Calculated properties

## adsorbate-free amorphous Al₂O₃, reaction Al(OCH3)* + CH3OH(g) → Al(OCH3)2* + H* (on O) at a top Al atom (originally bonded to 3 O), 1.11 nm² cell
HSE06-D3(BJ)//r2SCAN+rVV10 results
remark: not checked against measurements; one patch of a glass that a learned potential made
energy change on ligand uptake: -1.89 eV

## Ni2Al3 [P-3m1], N migration by the interstitial mechanism
RPBE on rescaled r2SCAN geometries results
remark: not checked against measurements; the lowest interstitial has a host atom off its site, which may take a high barrier to reach; in the undisturbed crystal it would dissolve less, bind to vacancies more strongly and perhaps move faster; the barrier within one plane is at rougher settings; one hop wasn't confirmed by a DFT saddle, so a barrier may be higher; reaching this path from the most stable site may cost more
diffusion barrier in the (001) plane without zero-point correction: 0.60 eV
diffusion barrier in the (001) plane with r2SCAN zero-point correction: 0.58 eV